Computed values

crystal; symmetry; system; method; remark; result
SnMg₆Sb; Amm2; -; DFT-PBEsol; doubtful; mean density of states in a window of roughly ±0.2 eV centred on EF 0.419 states/eV per atom
ZrBa₂Te₄; I4/mmm; -; WC; doubtful; mean density of states in a window of roughly ±0.2 eV centred on EF 0.139 states/eV per atom
PbCdSe₂; P6̄m2; -; rVV10; -; mean density of states in a window of roughly ±0.2 eV centred on EF 0.375 states/eV per atom
VW; Cmmm; -4.5% biaxial strain in the (001) plane; DFT-PBEsol; -; "mean density of states in a window of roughly ±0.2 eV centred on EF 0.792 states/eV per atom; ⟨vF⟩ 5.532 10⁵ m/s"
BaBiSe2Br; I4mm; -; DFT-PBEsol; -; mean density of states in a window of roughly ±0.2 eV centred on EF 0.259 states/eV per atom
In₃Y₂Cd₃; P6̄m2; -; DFT-PBE; -; mean density of states in a window of roughly ±0.2 eV centred on EF 0.564 states/eV per atom
SnAgAu₂; P6̄m2; under biaxial strain of +2% in the (0001) plane; LAK; -; mean density of states in a window of roughly ±0.2 eV centred on EF 0.438 states/eV per atom
La; Im-3m; at 1 GPa; DFT-r2SCAN; -; "mean density of states in a window of roughly ±0.2 eV centred on EF 2.710 states/eV per atom; ⟨vF⟩ 3.020 10⁵ m/s"
SnLiMg; F4̄3m; -; PW91; -; "mean density of states in a window of roughly ±0.2 eV centred on EF 0.450 states/eV per atom; ⟨vF⟩ 8.182 10⁵ m/s"
CoCd2TeO6; Fm-3m; on the lattice of CoPb2TeO6; DFT-PBE; doubtful; mean density of states in a window of roughly ±0.2 eV centred on EF 0.663 states/eV per atom
fluorite-type SnO2; Fm-3m; -; DFT-PBE; doubtful; mean density of states in a window of roughly ±0.2 eV centred on EF 0.010 states/eV per atom
NbTiPb₂O₆; P4/mmm; -; DFT-PBEsol; -; "mean density of states in a window of roughly ±0.2 eV centred on EF 0.254 states/eV per atom; largest atomic spin magnetic moment 0.001 μ_B"